Simulation summary

Formula, Symmetry, Theory, Computed band gap [eV]
TiNbZn2, "P4/mmm, #123", HSE12, 0.00